{"formula": "Co2Ga3Mn(110) surface", "sg": "P4/mmm", "case": "slab thickness = 5.9 Å", "xc": "HSE06", "magnetic moment per atom [Bohr magnetons per atom]": 1.2}
{"formula": "CuGa4Ni2Y", "sg": "R-3m", "xc": "r2SCAN+rVV10", "average volume per atom [Å^3/atom]": 15}
{"formula": "Cu2GeTe4Tl2", "sg": "Fmm2", "xc": "PBEsol", "average volume per atom [Å^3/atom]": 26}
{"formula": "CuNiP2Sr2", "sg": "P-6m2", "xc": "PBEsol", "electronic density of states near the Fermi level (within about 0.2 eV) [states/eV per atom]": 0.394, "polycrystalline shear modulus in the Voigt-Reuss-Hill approximation [GPa]": 48.51, "polycrystalline Young's modulus (Hill) [GPa]": 121.3, "single-crystal elastic constant C11 [GPa]": 169.9, "single-crystal elastic constant C12 [GPa]": 62.73, "single-crystal elastic constant C13 [GPa]": 39.45}